{"formula": "an adlayer of NH3 on Co(0001)", "case": "0.85 nm² cell", "xc": "harmonic free energies on RPBE//rev-vdW-DF2", "remark": "not checked against measurements; rough, and ignores reactions", "θeq(200 °C, 10 Pa NH3) [per nm²]": 0.0, "θeq(300 °C, 10 Pa NH3) [per nm²]": 0.0, "θeq(400 °C, 10 Pa NH3) [per nm²]": 0.0}